[rev-vdW-DF2] SiHCl3(ads) → SiHCl2(ads) + Cl(ads) on MoSi2(112) (tetragonal, Si termination, F precoverage 14.5 nm⁻²), A = 1.24 nm² (remark: the layer has a lower arrangement that the search missed; the surface itself rearranges; the layer rearranges into a higher form than its reference, and a lower one may exist; may include a further rebuilding of the surface): Cl-Si separation at the saddle point for the dissociating bond = 2.52 angstrom, imaginary frequency of the transition state (magnitude, rigid slab) = 193 cm^-1, q_Bader(ads) at the TS = -0.14 e, ZPE correction to the forward barrier = -0.03 eV
[rev-vdW-DF2] the reaction SiHCl3* → SiHCl2* + Cl* on Si-terminated tetragonal WSi2(112) precovered with 8.0 Cl per nm², 1.24 nm² cell (remark: the layer has a lower arrangement that the search missed; the surface itself rearranges; counts from the reactant's rearranged layer; the top may be too high, as its layer is in a higher form than the reactant's; may include a further rebuilding of the surface): Cl-Si separation at the saddle point for the dissociating bond = 2.28 angstrom, imaginary frequency of the transition state (magnitude, rigid slab) = 160 cm^-1, q_Bader(ads) at the TS = -0.17 e, ZPE correction to the forward barrier = -0.03 eV
[rev-vdW-DF2] SiCl4* → SiCl3* + Cl* on CoSi(100) (Co/Si-terminated) with 0.6 nm⁻² of preadsorbed 1,4-diisopropyl-1,4-diazabutadiene, 1.56 nm² cell, iPr-dad: 1,4-diisopropyl-1,4-diazabutadiene (remark: DFT didn't follow the whole path): Cl-Si separation at the saddle point for the dissociating bond = 2.16 angstrom, imaginary frequency of the transition state (magnitude, rigid slab) = 123 cm^-1, q_Bader(ads) at the TS = -0.24 e, ZPE correction to the forward barrier = -0.02 eV